Calculated properties

r²SCAN gives an In atom (with a share of the trapped electrons; neighbours O at 2.10, 2.17, 2.27 and 2.37 Å; nearest metal In at 2.97 Å; 1.59 Å from the defect) at an O vacancy with one H 4.1 Å away (charge -1; as H on metal; the missing O was bonded to 1 In and 2 Ga; the metals nearest to the vacant site are In at 1.6 Å, In at 1.6 Å, In at 2.9 Å, In at 3.2 Å and Ga at 3.5 Å) in amorphous In-Ga oxide (In:Ga = 2:1) (remark: not checked against measurements; a learned potential made the glass; metals trap two of the electrons, and in HSE06 such forms are almost never as stable as charge +1; without the cell's charged background, about 0.2 eV higher per unit of positive charge; with the core hole its sign may differ) an initial-state In 1s core-level binding energy shift relative to the In average in the defect-free film of 0.25 eV and a defect-induced initial-state shift in the In 1s binding energy of the same atom of -0.19 eV.
binary-encounter-Bethe (BEB) theory on G0W0 levels//ωB97X-D3(BJ) predicts that gaseous BeCl2 (name: beryllium dichloride) (remark: not checked against measurements) has a Maxwellian electron-impact ionization rate coefficient at Te = 2 eV of 1.1e-16 m³/s, a Maxwellian electron-impact ionization rate coefficient at Te = 3 eV of 1.3e-15 m³/s, a Maxwellian electron-impact ionization rate coefficient at Te = 5 eV of 1e-14 m³/s and a Maxwellian electron-impact ionization rate coefficient at Te = 10 eV of 5.7e-14 m³/s.
optB88-vdW on rev-vdW-DF2 geometries predicts that an ordered monolayer of the amine C8H19N (R-NH2 → RNH2*, R = octyl) on pristine Ti(0001) (remark: not checked against measurements; r2SCAN+rVV10's magnetism here may be an artefact; a small difference, which magnifies errors; at one density or more, without spin, though the layer may be magnetic) has a reaction energy per additional molecule as coverage goes from 3.85 to 4.49 nm⁻² (negative if favourable) of -1.7 eV and a reaction energy per additional molecule as coverage goes from 4.49 to 5.39 nm⁻² (negative if favourable) of -1.1 eV.
HSE06 predicts that wurtzite-type GaN with magnesium substituted on 37.5% and molybdenum on 12.5% of the cation sites (stress-free, one quasi-random Ga24Mg18Mo6N48 cell) (remark: not checked against measurements) has a vL along c at constant D of 6.42 km/s.
r2SCAN+rVV10 predicts that Ca-doped polar orthorhombic Hf0.5Zr0.5O2 (Pca2₁) with Ca on 6.25% of cation sites and charge-compensating vacancies on 3.12% of O sites ((001) film at 0% biaxial strain, one quasi-random Hf15Zr15Ca2O62 cell, uniform polarization reversal with oxygen crossing the cation planes, through Pbcm) (remark: not checked against measurements) has a transition-state energy for polarization switching, relative to the initial polar state of 144.5 meV per formula unit, a ΔE between final and initial polarization states, E_final − E_initial, with dopants kept on their original sites of 1.3 meV per formula unit and a Ps = ΔP/2 along the c axis of 64.1 μC cm⁻².
r2SCAN with a full core hole predicts that an O atom (neighbours In at 2.09 Å (which has 5 O), In at 2.14 Å (6 O), In at 2.20 Å (6 O), In at 2.31 Å (6 O)) in amorphous indium gallium oxide with an atomic In:Ga ratio of 3:1 (defect-free, quenched sample 8, 1 eV broadening, energy scale calibrated to ZnO's measured peak) (remark: such values missed their lab check; a learned potential made the glass) has an oxygen K-edge XAS onset (0.25 Mb cross-section threshold) of 531.76 eV, a center of gravity of the O K-edge absorption from 528 to 548 eV of 538.19 eV, an energy position of peak 1 of 2 in the O K-edge X-ray absorption near-edge structure of 533.5 eV and an O K-edge photoabsorption peak location (no. 2 of 2) of 539.1 eV.
transition-state theory with Eckart tunneling on PBE0-D3(BJ)//ωB97X-D3(BJ) gives the gas-phase ligand exchange Rh(EtCp)(cod) + AlCl3 → Rh(cod)Cl + Al(EtCp)Cl2 (cod: 1,5-cyclooctadiene) (remark: not checked against measurements; in ωB97M-V at 300 °C it's limited by the products' separation, so only an upper bound; overstated, as the saddle lies below the reactants) a common logarithm of the high-pressure limiting rate coefficient in cm³ molecule⁻¹ s⁻¹ at 100 °C of -24.5, a common logarithm of the high-pressure limiting rate coefficient in cm³ molecule⁻¹ s⁻¹ at 200 °C of -20.9, a common logarithm of the high-pressure limiting rate coefficient in cm³ molecule⁻¹ s⁻¹ at 300 °C of -18.6 and a common logarithm of the high-pressure limiting rate coefficient in cm³ molecule⁻¹ s⁻¹ at 400 °C of -17.0.
rev-vdW-DF2 predicts that TaCp(CO)4 adsorbed on N-terminated ε-TaN(10-11) has a shortest Ta–N bond length between adsorbate and surface of 2.25 angstrom, a minimum Ta-Ta bond length between adsorbate and surface of 3.29 angstrom, a shortest C–Ta bond length between adsorbate and surface of 2.17 angstrom, a shortest O–Ta bond length between adsorbate and surface of 2.10 angstrom, a d_max(C-C) within the adsorbate of 1.52 angstrom and a longest Ta-C bond length in the adsorbate of 2.36 angstrom.
PBEsol gives magnesium interfacial diffusion at the coincidence-lattice interface of Cu(111) against Al-terminated Al2O3(0001) in its α phase (matched at 13:4 surface cells, rotated by 13.9°, Al2O3 strained by -4.2% and -4.2%) (remark: the same calculation in r2SCAN missed its lab check; an idealized interface; metastable, as the host can rebuild around the defect; the cell's two interfaces act on each other across the thin layer) a migration barrier of the Mg_Cu–V_Cu complex in the [-101] direction of 1.58 eV, a migration barrier of the Mg_Cu–V_Cu complex in the [1-21] direction of 1.58 eV, a migration activation energy Em of interstitial(cy) Mg parallel to [-101] of 1.26 eV and a migration activation energy Em of interstitial(cy) Mg parallel to [1-21] of 1.26 eV.
detailed balance with unit sticking on r2SCAN+rVV10//rev-vdW-DF2 predicts that Ni(PF3)4 adsorbed on Ni/Si-terminated NiSi(010) (axes b < a < c) (remark: the same calculation in rev-vdW-DF2 missed its lab check on binding energies; the surface itself rearranges) has a log10 of the rate constant for desorption in s⁻¹ at 200 °C of 11.6, a log10 of the rate constant for desorption in s⁻¹ at 300 °C of 12.5 and a log10 of the rate constant for desorption in s⁻¹ at 400 °C of 13.0.
a mean-field microkinetic model on optB88-vdW//rev-vdW-DF2 (worse than guessing on published processes) predicts that thermal ALD of ruthenium on (0001)-oriented ruthenium by sequential exposure to Ru(acac)2(CO)2 and HCOOH (doses: 10 Pa for 2 s then 100 Pa for 10 s, with 5 s purges, acac: acetylacetonate) (remark: this model missed its lab check; the model has no sink for the precursor's carbon, so any that stays limits growth; self-limited growth) has a net Ru gain per ALD cycle at a substrate temperature of 400 °C of 2.1 atoms/nm².
ωB97X-D3(BJ) gives the gas-phase ligand exchange GeH4 + Al(N(CH3)2)3 → GeH3N(CH3)2 + AlH(N(CH3)2)2 an activation entropy at 298 K and 1 bar relative to the separated reactants on the singlet surface of -154.4 J/(mol K) and a ZPE(TS) − ΣZPE(isolated reactants) for the singlet path of 7.1 kJ/mol.